Al4CdO8Zn (space group No. 38); PBEsol; electron effective mass m* 0.31 m₀